Calculated properties

r2SCAN run on ditantalum carbide (P-3m1, No. 164), vacancy-mediated migration of indium, on Ta's site, paired with a vacancy of Ta finished: magnetic moment of In (at the transition state) = 0 μB, relaxation volume (at the transition state) = 0.8 Å³, shortest In-C distance (at the transition state) = 2.39 Å, shortest In-Ta distance (at the transition state) = 2.85 Å